Calculations on AlBN₂ (space group P4̄m2, No. 115) with GGA-PBEsol (remark: doubtful: the cell and its end members may not have kept one structure) yield a formation energy referenced to the F4̄3m phases of BN and AlN of 335.9 meV atom⁻¹.